With optB88-vdW, we obtain for GeSi2C3 [P3m1] an average DOS within approximately ±0.2 eV of the Fermi level of 0.236 states/eV per atom.
Calculations on Nb2SrBaO6 [Fm-3m] with DFT-PBE yield an average DOS within approximately ±0.2 eV of the Fermi level of 0.242 states/eV per atom.
Calculations on cobalt monosilicide [P6_3/mmc] with DFT-r2SCAN yield an average DOS within approximately ±0.2 eV of the Fermi level of 0.466 states/eV per atom.
Calculations on CoMnLa2Si2 [P-4m2] (uniaxial [110] strain of +2.4%) with DFT-PBEsol yield an average DOS within approximately ±0.2 eV of the Fermi level of 0.884 states/eV per atom and an elastic strain energy of 6.169 meV/atom.
With DFT-PBE, we obtain for WCrO6 [P4/mmm] (on the lattice of WMoO6) an average DOS within approximately ±0.2 eV of the Fermi level of 0.503 states/eV per atom, a largest on-site spin moment of 0.001 Bohr magnetons and a spin polarization near the Fermi level of 13.87 %.
With DFT-PBEsol, we obtain for Nb3HfSi4 [Pmmm] an average DOS within approximately ±0.2 eV of the Fermi level of 0.481 states/eV per atom.
Calculations on NiAs-type SnPt (uniaxial [1-100] strain of +2%) with DFT-PBEsol yield an average DOS within approximately ±0.2 eV of the Fermi level of 0.368 states/eV per atom, a Fermi-surface average of vF of 9.735 10⁵ m/s, an elastic strain energy of 2.013 meV/atom and an applied uniaxial stress (σ > 0 for tension) of 1.679 GPa.
With DFT-PBEsol, we obtain for MoWTa2C4 [Amm2] (under biaxial strain of +3% in the (010) plane) an average DOS within approximately ±0.2 eV of the Fermi level of 0.623 states/eV per atom, an elastic strain energy of 42.19 meV/atom and a mean in-plane normal stress in the tension-positive convention of 19.83 GPa.
Calculations on AgNiAsCl [R3m] (+1.6% biaxial strain in the (0001) plane, other dimensions held) with DFT-PBEsol yield an average DOS within approximately ±0.2 eV of the Fermi level of 0.597 states/eV per atom, a Fermi-surface average of vF of 3.355 10⁵ m/s, an elastic strain energy of 4.074 meV/atom and a mean in-plane normal stress in the tension-positive convention of 2.042 GPa.
With WC, we obtain for Hf3TaC4 [Pm-3m] an average DOS within approximately ±0.2 eV of the Fermi level of 0.182 states/eV per atom.
Calculations on a 2D form of MoTiS4 with DFT-PBE yield an average DOS within approximately ±0.2 eV of the Fermi level of 0.563 states/eV per atom.
With revPBE, we obtain for rock salt hafnium nitride (at a pressure of 20 GPa) an average DOS within approximately ±0.2 eV of the Fermi level of 0.291 states/eV per atom and a Fermi-surface average of vF of 11.27 10⁵ m/s.
With rSCAN, we obtain for Pt5Hf [F-43m] (at a pressure of 10 GPa) an average DOS within approximately ±0.2 eV of the Fermi level of 0.476 states/eV per atom.
Calculations on Nb2Hf3C5 [I4/mmm] with DFT-r2SCAN yield an average DOS within approximately ±0.2 eV of the Fermi level of 0.254 states/eV per atom.
Calculations on Sc7Mg [P-6m2] (under biaxial strain of +1.2% in the (0001) plane) with DFT (LDA) yield an average DOS within approximately ±0.2 eV of the Fermi level of 1.887 states/eV per atom, an elastic strain energy of 2.266 meV/atom and a mean in-plane normal stress in the tension-positive convention of 1.439 GPa.
With DFT-PBEsol, we obtain for TlLa3 [Pm-3m] an average DOS within approximately ±0.2 eV of the Fermi level of 1.375 states/eV per atom.
Calculations on AlB2N2P [Imm2] (under biaxial strain of -1.2% in the (001) plane) with DFT-PBEsol yield an average DOS within approximately ±0.2 eV of the Fermi level of 0.102 states/eV per atom, an elastic strain energy of 3.810 meV/atom and a mean in-plane normal stress in the tension-positive convention of -4.056 GPa.
With DFT-PBEsol, we obtain for AlV [P-6m2] (under biaxial strain of +4.5% in the (0001) plane) an average DOS within approximately ±0.2 eV of the Fermi level of 0.775 states/eV per atom, a Fermi-surface average of vF of 3.517 10⁵ m/s, an elastic strain energy of 53.15 meV/atom and a mean in-plane normal stress in the tension-positive convention of 12.35 GPa.
Calculations on TaZrNbO6 [P3m1] with DFT (LDA) yield an average DOS within approximately ±0.2 eV of the Fermi level of 0.756 states/eV per atom.
With vdW-DF-cx, we obtain for TiFeCoNi [Pmm2] an average DOS within approximately ±0.2 eV of the Fermi level of 0.925 states/eV per atom, a Fermi-surface average of vF of 2.486 10⁵ m/s, a spin polarization near the Fermi level of -54.83 % and a largest on-site spin moment of 2.513 Bohr magnetons.
Calculations on ScB3N4 [Pmm2] with vdW-DF yield an average DOS within approximately ±0.2 eV of the Fermi level of 0.164 states/eV per atom.
With DFT-PBEsol, we obtain for Fe3Mn [P4/mmm] an average DOS within approximately ±0.2 eV of the Fermi level of 1.019 states/eV per atom, a spin polarization near the Fermi level of 43.05 % and a largest on-site spin moment of 2.200 Bohr magnetons.
Calculations on IrNiCu4Ga4 [P4mm] (-2.25% uniaxial strain along [001]) with DFT-PBE yield an average DOS within approximately ±0.2 eV of the Fermi level of 0.448 states/eV per atom.
Calculations on a 2D form of NbNBr with DFT-PBE yield an average DOS within approximately ±0.2 eV of the Fermi level of 1.411 states/eV per atom.
With DFT-PBEsol, we obtain for Al4Sr [I4/mmm] (under biaxial strain of +3% in the (110) plane) an average DOS within approximately ±0.2 eV of the Fermi level of 0.299 states/eV per atom, an elastic strain energy of 14.71 meV/atom and a mean in-plane normal stress in the tension-positive convention of 3.400 GPa.
Calculations on TiLu2LaO6 [P3m1] with DFT-PBEsol yield an average DOS within approximately ±0.2 eV of the Fermi level of 0.202 states/eV per atom, a spin polarization near the Fermi level of 97.98 % and a largest on-site spin moment of 0.767 Bohr magnetons.
Calculations on Ga4Cu4NiPt [P4mm] with DFT-PBE (remark: doubtful: the k-mesh, or the interpolation on it, may be too coarse) yield an average DOS within approximately ±0.2 eV of the Fermi level of 0.434 states/eV per atom.
Calculations on GeGa2Se4 [R-3m] with DFT (LDA) yield an average DOS within approximately ±0.2 eV of the Fermi level of 0.180 states/eV per atom.
With RPBE, we obtain for VMoTa2C4 [C2/m] (under biaxial strain of +2% in the (001) plane) an average DOS within approximately ±0.2 eV of the Fermi level of 0.421 states/eV per atom.
With DFT-PBEsol, we obtain for TiPtPd2Si4 [Pm] an average DOS within approximately ±0.2 eV of the Fermi level of 0.471 states/eV per atom.
With DFT-PBEsol, we obtain for WMo2 [C2/m] (-1% biaxial strain in the (001) plane) an average DOS within approximately ±0.2 eV of the Fermi level of 0.539 states/eV per atom, an elastic strain energy of 5.205 meV/atom and a mean in-plane normal stress in the tension-positive convention of -5.272 GPa.
Calculations on TiHfS3Se [P3m1] with rVV10 (remark: doubtful) yield an average DOS within approximately ±0.2 eV of the Fermi level of 0.089 states/eV per atom.